First-principles data

Task: estimate the r²SCAN+rVV10 with HSE06 band edges result for ScPt₃(110)/Bi₂GeO₅(110) (remark: this method failed a lab check: a barrier's change between two metals on one substrate).
Answer: electron barrier height 0.816 eV and hole barrier height 2.72 eV

Task: estimate the r²SCAN+rVV10 result for a SrHg(110)/MgAl₂Se₄(0001) junction.
Answer: minimum interfacial distance 3.20 angstrom and dipole-induced potential shift at the interface -0.231 eV

Q: What does HSE06 with spin–orbit coupling give for the Hg₀.₆₈₇₅Cd₀.₃₁₂₅S₀.₇₅Se₀.₂₅/Hg₀.₆₂₅Zn₀.₂₅Mg₀.₁₂₅Se interface on CdS₀.₈₇₅Se₀.₁₂₅(001)?
A: The conduction-band edge of Hg₀.₆₂₅Zn₀.₂₅Mg₀.₁₂₅Se above that of Hg₀.₆₈₇₅Cd₀.₃₁₂₅S₀.₇₅Se₀.₂₅ is 0.210 eV, the valence-band edge of Hg₀.₆₈₇₅Cd₀.₃₁₂₅S₀.₇₅Se₀.₂₅ above that of Hg₀.₆₂₅Zn₀.₂₅Mg₀.₁₂₅Se is -0.230 eV, the computed E_g(Hg₀.₆₈₇₅Cd₀.₃₁₂₅S₀.₇₅Se₀.₂₅) is 0.646 eV and the computed E_g(Hg₀.₆₂₅Zn₀.₂₅Mg₀.₁₂₅Se) is 0.627 eV.

Q: What does r²SCAN+rVV10 give for a Li₃NbO₄(110)/VFeSb(110) junction?
A: The work per unit area to separate the interface into two free surfaces is 0.910 J m⁻², the minimum interfacial distance is 1.90 angstrom and the dipole-induced potential shift at the interface is -1.38 eV.

Q: What does r²SCAN+rVV10 give for P63/mmc RhTe(10-10) on P-4m2 AlGaAs2(100) [zincblende (110)], fit 3 (remark: this method failed a lab check: work of separation)?
A: The work per unit area to separate the interface into two free surfaces is 0.707 J m⁻².

Task: estimate the r²SCAN+rVV10 result for a Pt(111)/Ge₂Sb₂Te₅(0001) junction.
Answer: minimum interfacial distance 2.54 angstrom and dipole-induced potential shift at the interface 1.33 eV

Q: What does r²SCAN+rVV10 give for an Al(100)/monoclinic Al₂O₃(100) junction (remark: this method failed a lab check: work of separation)?
A: The work per unit area to separate the interface into two free surfaces is 0.347 J m⁻².

Task: estimate the r²SCAN+rVV10 with HSE06 band edges result for Sb(0001) on NaCl(110) (rock salt structure).
Answer: electron barrier height 3.34 eV

Task: estimate the r²SCAN+rVV10 result for a TiAl₃(112)/NbGa₃(112) junction.
Answer: work per unit area to separate the interface into two free surfaces 3.62 J m⁻², minimum interfacial distance 2.64 angstrom and work function difference (TiAl₃ minus NbGa₃) -0.135 eV

Task: estimate the r²SCAN result for an Au₃Si electrode on a-ZrO₂ (remark: a learned potential made the glass).
Answer: vacuum work function of the separated metal slab 4.85 eV and unrelaxed work of separation 1.33 J m⁻²

Q: What does r²SCAN+rVV10 with HSE06 band edges give for YOF(0001) on GeSb₂Te₄(0001)?
A: The valence-band edge of YOF above that of GeSb₂Te₄ is -2.99 eV and the conduction-band edge of YOF above that of GeSb₂Te₄ is 3.44 eV.

Task: estimate the r²SCAN+rVV10 result for a PbZrO₃(011)/Bi₂O₂Te(112) junction.
Answer: work per unit area to separate the interface into two free surfaces 1.03 J m⁻², minimum interfacial distance 2.20 angstrom and dipole-induced potential shift at the interface -0.107 eV